First-principles data

| Formula | Space group | Case | Method | Remark | Result |
|---|---|---|---|---|---|
| hafnium zirconate (HfZrO4) | Pc, No. 7 | nearest-neighbor H_i–Sr_Hf pair, polar orthorhombic phase, Hf and Zr in alternate (001) planes, charge -3, C1 symmetry, local vibrational mode: the 3rd highest of 3 | DFT-r2SCAN | - | Δω_harm (H→D at the defect) -292.0 cm⁻¹; ratio of harmonic wavenumbers before and after replacing the H atom in the defect with deuterium 1.350 |
| zinc-blende GaP | F-43m | N on P's site, charge 0, Td symmetry, local vibrational mode: the only one, 3-fold degenerate | DFT-r2SCAN | - | harmonic ¹⁴N → ¹⁵N isotope shift for the defect N atom -14.6 cm⁻¹ |
| 4H-carborundum | P63mc, No. 186 | nearest-neighbor N_i–H_i pair, 4H polytype, charge +1, Cs symmetry, local vibrational mode: the highest of 5, mainly a stretch of C-H | DFT-r2SCAN | - | Δω_harm (H→D at the defect) -802.6 cm⁻¹; ratio of harmonic wavenumbers before and after replacing the H atom in the defect with deuterium 1.366; Δν_harm (¹²C→¹³C, one C at 1.09 Å from defect H) -7.7 cm⁻¹ |
| monoclinic HfO2 | P21/c | C on O's site next to Sn on Hf's site, charge +2, at a 3-fold site of O, C1 symmetry, local vibrational mode: the highest of 3 | DFT-r2SCAN | its lab check passed, but had no case like this | ¹²C→¹³C isotope shift of the harmonic frequency for the defect's C atom -33.1 cm⁻¹; harmonic wavenumber shift Δν for ¹⁸O-for-¹⁶O substitution at one oxygen atom 1.39 Å from the defect's carbon -8.5 cm⁻¹ |
| diamond cubic elemental silicon | - | nearest-neighbor F_i–Sb_Si pair, charge 0, C3v symmetry, local vibrational mode: the only one, mainly a stretch of Si-F | DFT-r2SCAN | - | isotopic shift Δν in the harmonic approximation (³⁰Si relative to ²⁸Si at a site 1.75 Å from the F of the defect) -3.9 cm⁻¹ |
| h-boron nitride | P63/mmc, No. 194 | nearest-neighbor H_i–B_N pair, at the measured lattice, charge +1, Cs symmetry, local vibrational mode: the 2nd highest of 2, mainly a stretch of B-H | DFT-r2SCAN | - | vibrational isotope shift Δν in the harmonic approximation with one B lying 1.30 Å from the defect's H changed from ¹¹B to ¹⁰B 5.7 cm⁻¹ |
| diamond-cubic germanium | Fd-3m, No. 227 | N_Ge defect, at the measured lattice, charge 0, Td symmetry, local vibrational mode: the only one, 3-fold degenerate | DFT-r2SCAN | the cell may be too small; may depend on the cell's size and k-points | harmonic ¹⁴N → ¹⁵N isotope shift for the defect N atom -10.3 cm⁻¹ |
| bixbyite diindium trioxide | Ia-3, No. 206 | nearest-neighbor N_O–C_O pair, charge +3, C1 symmetry, local vibrational mode: the highest of 7, shared by the defect's C and N | DFT-r2SCAN | its lab check passed, but had no case like this | harmonic ¹⁴N → ¹⁵N isotope shift for the defect N atom -15.7 cm⁻¹; ¹²C→¹³C isotope shift of the harmonic frequency for the defect's C atom -39.3 cm⁻¹ |